Q: What does HSE give for AcLaTl2Te3Se (space group Pm)?
A: The crystallographic density Dx is 6.703 g/cm^3, the mean nearest-neighbour (NN) spacing is 3.225 Å, the length of lattice vector a is 8.096 Å, the b is 4.668 Å, the c is 8.520 Å and the β (conventional cell) is 108.0 degrees.

Q: What does r²SCAN give for Sn2AgAu3In2Bi2 (space group P3m1)?
A: The crystallographic density Dx is 9.278 g/cm^3, the mean nearest-neighbour (NN) spacing is 2.769 Å, the length of lattice vector a is 4.556 Å, the c is 15.77 Å, the mean interatomic distance between gold and its 5 nearest neighbouring atoms is 2.765 Å and the mean interatomic distance between silver and its 5 nearest neighbouring atoms is 2.807 Å.

Task: estimate the r²SCAN result for Cr2MoCo5 (space group Cmmm).
Answer: crystallographic density Dx 9.358 g/cm^3, mean nearest-neighbour (NN) spacing 2.424 Å, length of lattice vector a 7.079 Å, b 7.142 Å, c 3.472 Å and mean interatomic distance between chromium and its 12 nearest neighbouring atoms 2.496 Å

Q: What does r²SCAN give for Cd4HgSeTe4 (space group P1)?
A: The crystallographic density Dx is 6.057 g/cm^3, the mean nearest-neighbour (NN) spacing is 2.755 Å, the length of lattice vector a is 6.478 Å, the b is 7.933 Å, the c is 7.933 Å and the mean interatomic distance between cadmium and its 4 nearest neighbouring atoms is 2.806 Å.

Q: What does HSE give for CdHgGeSiP4 (space group I-4)?
A: The crystallographic density Dx is 5.129 g/cm^3, the mean nearest-neighbour (NN) spacing is 2.340 Å, the length of lattice vector a is 5.706 Å, the c is 10.69 Å, the mean interatomic distance between cadmium and its 4 nearest neighbouring atoms is 2.564 Å and the mean interatomic distance between mercury and its 4 nearest neighbouring atoms is 2.557 Å.

Q: What does r2SCAN+D3(BJ) give for ordered Al0.75In0.25Se (space group Cm)?
A: The crystallographic density Dx is 4.099 g/cm^3, the mean nearest-neighbour (NN) spacing is 2.455 Å, the length of lattice vector a is 16.70 Å, the b is 3.800 Å, the c is 6.590 Å and the β (conventional cell) is 97.61 degrees.

Q: What does HSE give for ZrGe5N8 (space group I-4)?
A: The crystallographic density Dx is 5.622 g/cm^3, the mean nearest-neighbour (NN) spacing is 1.851 Å, the length of lattice vector a is 6.955 Å, the c is 6.917 Å, the mean interatomic distance between zirconium and its 8 nearest neighbouring atoms is 2.631 Å and the mean interatomic distance between germanium and its 8 nearest neighbouring atoms is 2.529 Å.

Q: What does GGA-PBEsol give for ScUCu4Si4 (space group Imma)?
A: The crystallographic density Dx is 7.292 g/cm^3, the mean nearest-neighbour (NN) spacing is 2.432 Å, the length of lattice vector a is 5.479 Å, the b is 5.495 Å, the c is 19.65 Å and the mean interatomic distance between uranium and its 16 nearest neighbouring atoms is 3.043 Å.

Task: estimate the HSE result for K2B4BiPO12 (space group P-1).
Answer: crystallographic density Dx 3.837 g/cm^3, mean nearest-neighbour (NN) spacing 1.557 Å, length of lattice vector a 4.684 Å, b 6.744 Å, c 8.304 Å and mean interatomic distance between bismuth and its 6 nearest neighbouring atoms 2.075 Å

Task: estimate the GGA-PBEsol result for Ca8SnPbO10 (space group P4).
Answer: crystallographic density Dx 4.679 g/cm^3, mean nearest-neighbour (NN) spacing 2.294 Å, length of lattice vector a 7.638 Å, c 4.905 Å, mean interatomic distance between lead and its 6 nearest neighbouring atoms 2.519 Å and mean interatomic distance between tin and its 6 nearest neighbouring atoms 2.497 Å

Task: estimate the r²SCAN result for Sc8Te3S5Se2 (space group P1).
Answer: crystallographic density Dx 4.348 g/cm^3, mean nearest-neighbour (NN) spacing 2.644 Å, length of lattice vector a 6.684 Å, b 7.667 Å, c 8.653 Å and mean interatomic distance between tellurium and its 4 nearest neighbouring atoms 2.855 Å

Q: What does GGA-PBEsol give for Mn8Co3NiAl4 (space group P-43m) (remark: doubtful)?
A: The crystallographic density Dx is 7.181 g/cm^3, the mean nearest-neighbour (NN) spacing is 2.443 Å, the length of lattice vector a is 5.657 Å, the mean interatomic distance between cobalt and its 8 nearest neighbouring atoms is 2.446 Å and the mean interatomic distance between nickel and its 8 nearest neighbouring atoms is 2.460 Å.

Q: What does GGA-PBEsol give for SnNi2Se2S (space group C2/m)?
A: The crystallographic density Dx is 6.669 g/cm^3, the mean nearest-neighbour (NN) spacing is 2.350 Å, the length of lattice vector a is 11.86 Å, the b is 7.068 Å, the c is 5.066 Å and the β (conventional cell) is 91.10 degrees.

Q: What does r²SCAN give for Sr2AgPdNi7Au (space group P-6m2)?
A: The crystallographic density Dx is 8.568 g/cm^3, the mean nearest-neighbour (NN) spacing is 2.592 Å, the length of lattice vector a is 5.204 Å, the c is 8.241 Å, the mean interatomic distance between gold and its 6 nearest neighbouring atoms is 2.568 Å and the mean interatomic distance between nickel and its 6 nearest neighbouring atoms is 2.535 Å.

Q: What does r²SCAN give for In8AsP2Sb5 (space group Cm)?
A: The crystallographic density Dx is 5.421 g/cm^3, the mean nearest-neighbour (NN) spacing is 2.681 Å, the length of lattice vector a is 14.88 Å, the b is 4.483 Å, the c is 15.53 Å and the β (conventional cell) is 100.1 degrees.

Task: estimate the r²SCAN result for Cu3NiAl6 (space group Amm2).
Answer: crystallographic density Dx 5.075 g/cm^3, mean nearest-neighbour (NN) spacing 2.560 Å, length of lattice vector a 3.886 Å, b 3.888 Å, c 17.81 Å and mean interatomic distance between nickel and its 8 nearest neighbouring atoms 2.540 Å

Q: What does r2SCAN+rVV10 give for ordered GeSe0.75S0.25 (space group Cm)?
A: The crystallographic density Dx is 4.524 g/cm^3, the mean nearest-neighbour (NN) spacing is 2.482 Å, the mean interatomic distance between sulfur and its 3 nearest neighbouring atoms is 2.432 Å and the mean interatomic distance between selenium and its 3 nearest neighbouring atoms is 2.543 Å.

Q: What does r²SCAN give for CoSn4 (space group Ccce)?
A: The crystallographic density Dx is 7.838 g/cm^3, the mean nearest-neighbour (NN) spacing is 2.667 Å, the length of lattice vector a is 6.168 Å, the b is 11.90 Å, the c is 6.162 Å and the mean interatomic distance between cobalt and its 8 nearest neighbouring atoms is 2.671 Å.

Q: What does r²SCAN give for La2Y2BiSb (space group Imma)?
A: The crystallographic density Dx is 6.780 g/cm^3, the mean nearest-neighbour (NN) spacing is 3.318 Å, the length of lattice vector a is 6.572 Å, the b is 6.573 Å, the c is 17.83 Å and the mean interatomic distance between bismuth and its 9 nearest neighbouring atoms is 3.360 Å.

Q: What does r²SCAN give for CuAuLi8 (space group I41/a)?
A: The crystallographic density Dx is 3.287 g/cm^3, the mean nearest-neighbour (NN) spacing is 2.717 Å, the length of lattice vector a is 8.800 Å, the c is 8.247 Å, the mean interatomic distance between gold and its 12 nearest neighbouring atoms is 2.794 Å and the mean interatomic distance between copper and its 12 nearest neighbouring atoms is 2.802 Å.

Q: What does r²SCAN give for CdMg2HgS3Se (space group Amm2)?
A: The crystallographic density Dx is 4.464 g/cm^3, the mean nearest-neighbour (NN) spacing is 2.495 Å, the length of lattice vector a is 4.147 Å, the b is 8.311 Å, the c is 11.59 Å and the mean interatomic distance between mercury and its 4 nearest neighbouring atoms is 2.589 Å.

Task: estimate the rVV10 result for Ag6Cu3Al2Sn4 (space group C2/m).
Answer: crystallographic density Dx 7.521 g/cm^3, mean nearest-neighbour (NN) spacing 2.768 Å, length of lattice vector a 12.96 Å, b 4.276 Å, c 12.60 Å and β (conventional cell) 120.2 degrees

Task: estimate the r²SCAN result for ZrPt4Hg2Au2 (space group Imm2).
Answer: crystallographic density Dx 17.58 g/cm^3, mean nearest-neighbour (NN) spacing 2.799 Å, length of lattice vector a 4.339 Å, b 8.527 Å, c 8.510 Å and mean interatomic distance between gold and its 12 nearest neighbouring atoms 2.906 Å

Q: What does GGA-PBEsol give for Fe4NiPt5Cu2 (space group I4/mmm)?
A: The crystallographic density Dx is 14.78 g/cm^3, the mean nearest-neighbour (NN) spacing is 2.607 Å, the length of lattice vector a is 3.784 Å, the c is 21.73 Å, the mean interatomic distance between nickel and its 12 nearest neighbouring atoms is 2.616 Å and the mean interatomic distance between platinum and its 12 nearest neighbouring atoms is 2.642 Å.

Task: estimate the r²SCAN result for ordered CdS0.75Te0.25 (space group Cm).
Answer: crystallographic density Dx 5.046 g/cm^3, mean nearest-neighbour (NN) spacing 2.587 Å, length of lattice vector a 15.79 Å, b 4.292 Å, c 7.390 Å and β (conventional cell) 117.8 degrees

Task: estimate the r²SCAN result for Hg2Mg3Se3Te2 (space group Cm).
Answer: crystallographic density Dx 5.325 g/cm^3, mean nearest-neighbour (NN) spacing 2.638 Å, length of lattice vector a 14.67 Å, b 4.424 Å, c 10.73 Å and β (conventional cell) 120.1 degrees

Task: estimate the r²SCAN result for LuY2Co9 (space group R-3m).
Answer: crystallographic density Dx 8.449 g/cm^3, mean nearest-neighbour (NN) spacing 2.494 Å, length of lattice vector a 5.001 Å, c 24.04 Å and mean interatomic distance between cobalt and its 6 nearest neighbouring atoms 2.448 Å

Task: estimate the r²SCAN result for Hf3Zr2WSi6C12 (space group P31m).
Answer: crystallographic density Dx 6.508 g/cm^3, mean nearest-neighbour (NN) spacing 1.971 Å, length of lattice vector a 5.703 Å, c 11.00 Å, mean interatomic distance between zirconium and its 4 nearest neighbouring atoms 2.166 Å and mean interatomic distance between tungsten and its 4 nearest neighbouring atoms 1.969 Å

Task: estimate the r2SCAN+rVV10 result for ordered ZnTe0.75Se0.25 (space group I4mm).
Answer: crystallographic density Dx 5.686 g/cm^3, mean nearest-neighbour (NN) spacing 2.586 Å, length of lattice vector a 5.929 Å, c 12.02 Å, mean interatomic distance between tellurium and its 4 nearest neighbouring atoms 2.688 Å and mean interatomic distance between selenium and its 4 nearest neighbouring atoms 2.525 Å

Q: What does GGA-PBEsol give for Ni10HgAu (space group C2/m)?
A: The crystallographic density Dx is 11.67 g/cm^3, the mean nearest-neighbour (NN) spacing is 2.465 Å, the length of lattice vector a is 7.225 Å, the b is 7.215 Å, the c is 5.669 Å and the β (conventional cell) is 108.6 degrees.

Task: estimate the HSE06+D3 result for Li2Y2IBr7 (space group Cm).
Answer: crystallographic density Dx 3.836 g/cm^3, mean nearest-neighbour (NN) spacing 2.780 Å, length of lattice vector a 13.99 Å, b 8.195 Å, c 8.167 Å and β (conventional cell) 125.7 degrees

Task: estimate the r²SCAN result for Hf4GaSi (space group I422).
Answer: crystallographic density Dx 11.78 g/cm^3, mean nearest-neighbour (NN) spacing 2.753 Å, length of lattice vector a 6.619 Å, c 5.225 Å and mean interatomic distance between hafnium and its 15 nearest neighbouring atoms 3.198 Å